At the r²SCAN+rVV10 level, VS3 (space group #11) shows a B_0 of 43 GPa.

According to r²SCAN+rVV10, Na3In2AlTe6 (space group #122) has a B_0 of 22 GPa.

According to r²SCAN, KTaSi2O7 (space group #100) has a B_0 of 122 GPa.

According to r²SCAN+rVV10, Cs2Te2 (space group #55) has a B_0 of 16 GPa.

At the r²SCAN+rVV10 level, Ga2AlGe3As3O18 (space group #149) shows a B_0 of 228 GPa.

At the r²SCAN level, Zr2SiAsSe2 (space group #115) shows a B_0 of 95 GPa.

According to r²SCAN, K3NaSn2O6 (space group #12) has a B_0 of 90 GPa.

According to r²SCAN+rVV10, K2Sn2O3 (space group #12) has a B_0 of 31 GPa.

At the r²SCAN level, SmRh2Ge2 (space group #139) shows a B_0 of 141 GPa.

According to r²SCAN, TiFe (space group Pm-3m) has a B_0 of 207 GPa.

According to r²SCAN, MoSi2-type Zr2Pd has a B_0 of 130 GPa.

At the r²SCAN+rVV10 level, indium(I) bromide (space group #63) shows a B_0 of 21 GPa.